Simulation summary

Ag1 Ca1 Cu1 Y1 (F-43m, no. 216) by r²SCAN → unscreened Drude plasma energy 5.55 eV, lowest plasmon energy ħω_pl 11.02 eV, plasmonic quality factor −ε_1/ε_2 at 633 nm 0.28, opaque-surface solar absorptance α_sol 35 %, T_vis of a 10 nm film 49 %, mean interband ε″ (800–2500 nm) 14